Calculated properties

CaSnCl₄ (calcium tin chloride) (C2/m), +3.6% (100) biaxial strain, out-of-plane dimension fixed | r2SCAN+rVV10 | elastic strain energy 12.12 meV per atom | mean in-plane stress (negative in compression) 1.969 GPa
pyrite-type P₂Pt | PBEsol | E_form -0.78 eV/atom
hexagonal N₃W₂, +3.6% axial strain in the [0001] direction | HSE06+D3(BJ) | calculated band gap E_g 0.00 eV
CdSe (P42/mnm), +3% biaxial strain in the (100) plane | PET-OMat-S (machine-learned potential) | elastic strain energy 8.713 meV per atom | mean in-plane stress (negative in compression) 1.555 GPa